DFT results

| crystal | symmetry | case | theory | remark | result | observed |
|---|---|---|---|---|---|---|
| gaseous Al(OiPr)3 | - | name: triisopropoxoaluminium | ωB97M-V//ωB97X-D3(BJ) | - | O 2p share of the orbital emptied by vertical ionization 70 %; C 2p share of the orbital emptied by vertical ionization 23 %; root-mean-square radius of the orbital emptied by vertical ionization 2.0 Å | - |
| substitutional P on the Te site in freestanding GaTe monolayer | - | - | HSE06 | a lower bound, as the guest's own compounds aren't counted; not checked against measurements | formation energy when neutral (Ga-rich, with P from black P) 0.37 eV; formation energy when neutral (Te-rich, with P from black P) 1.30 eV | - |
| amorphous phase of In-Ga-Zn-O with 5:1:3 cation stoichiometry | - | O atom (bonded to 4 In at 2.10 to 2.23 Å), no defects, quench #1 | r2SCAN with semicore states | such values missed their lab check; a learned potential made the glass | quadrupole coupling C_Q of ¹⁷O 2.46 MHz | - |
| wurtzite CdS | P6₃mc, hexagonal | Cl at the S position | r2SCAN+rVV10 with HSE06 band edges + a hydrogenic model with r2SCAN's band mass | this method missed its lab check | transition level above valence band (+1/0) 2.20 eV; transition level below conduction band (+1/0) 0.03 eV | CdS (P63mc): defect level below the conduction band 32.7 meV (for Cl, donor) |
| gaseous Rh(allyl) | - | name: (allyl)rhodium | ωB97M-V without VV10//ωB97X-D3(BJ) | - | dipole moment 1.53 D | - |
| α-AlF₃(011̄2) at the pentacoordinated surface site | - | ligand transfer F* + AlCl(CH3)2 → CH3* + AlFCl(CH3), which hands CH3 to a top Al atom (originally bonded to 5 F), surface area of 1.92 nm² per cell | r2SCAN+rVV10 | the saddle may be that of another motion | zero-point correction to the activation barrier (from the adsorbed state) 0.01 eV; zero-point correction to the transition-state energy (relative to the separated reactants) 0.07 eV | - |
| transition state of the gas-phase reaction Mo(CO)5 + Si(OH)(NH2)3 → MoH(OSi(NH2)3)(CO)5 | - | singlet path; second reactant: a molecular model of a silanol on nitride; surface modeled: silicon nitride | ωB97X-D3(BJ) | - | H-O distance (breaking bond) 1.55 Å; H-O Mayer bond order (breaking bond) 0.18; Mo-H distance (forming bond) 1.71 Å; Mo-H Mayer bond order (forming bond) 0.49; Mo-O distance (forming bond) 2.18 Å; Mo-O Mayer bond order (forming bond) 0.46 | - |
| gas-phase ion-pair formation e⁻ + Zr(MeCp)Me → Zr(MeCp)⁺ + CH3⁻ + e⁻ | - | - | PBE0-D3(BJ)//ωB97X-D3(BJ) | not checked against measurements | thermochemical threshold energy at 0 K 8.38 eV | - |
| TiOsSi | Ima2, orthorhombic | DFT-r2SCAN optimised structure, c_0 < a_0 < b_0 | PBEsol + Boltzmann transport with a constant relaxation time | the same calculation in r2SCAN missed its lab check on Hall coefficients for a constant mean free path; a component's sign depends on the scattering that is assumed; so anisotropic that a polycrystal's value can lie far from the mean | ordinary weak-field Hall coefficient at 295 K (negative if electron-like) (field along a) -1.82 ×10⁻¹⁰ m³/C; ordinary weak-field Hall coefficient at 295 K (negative if electron-like) (field along b) 4.50 ×10⁻¹⁰ m³/C; ordinary weak-field Hall coefficient at 295 K (negative if electron-like) (field along c) -2.23 ×10⁻¹⁰ m³/C; ordinary weak-field Hall coefficient at 295 K (negative if electron-like) (averaged over directions) 0.150 ×10⁻¹⁰ m³/C | - |
| one F atom replacing one O atom in a-InGaZnO₄ at a reduced density of 4.75 g/cm³ | - | fourfold O site in the pristine host, with Ga at 1.86 Å and Zn at 1.96, 2.00 and 2.07 Å | r²SCAN | a learned potential made the glass; not checked against measurements; one site in one model; in a larger cell the conduction band may take its electrons | transition level below conduction band (+1/-1) -0.58 eV | - |
| AlN(101̄0) with Al-NH₂ and N-H surface groups, one on each top Al and N atom | - | reaction N-H* + N-AlMeCl* → (N)2AlCl* + CH4 (later ligand exchange; following N-H* + AlMe2Cl → N-AlMeCl* + CH4; the grafted Al is bonded to one N and one NH2 of the surface), A = 0.93 nm² per surface cell | r2SCAN+rVV10 | not checked against measurements; may be largely strain | reaction energy (to the separated products) 0.65 eV; reaction energy (to the adsorbed products, before desorption) 0.47 eV; desorption energy of the gaseous product 0.17 eV | - |
| clean Mo(110) surface | - | HfCl4 adsorbed, A = 1.12 nm² per cell | transition-state theory on r2SCAN+rVV10 | - | Arrhenius activation energy of molecular desorption (250 °C) 3.12 eV; log10 of the prefactor of molecular desorption in s⁻¹ (250 °C) 17.1; log10 of the rate constant of molecular desorption in s⁻¹ (150 °C) -20.1; log10 of the rate constant of molecular desorption in s⁻¹ (250 °C) -13.0; log10 of the rate constant of molecular desorption in s⁻¹ (350 °C) -8.2; log10 of the rate constant of molecular desorption in s⁻¹ (450 °C) -4.7 | - |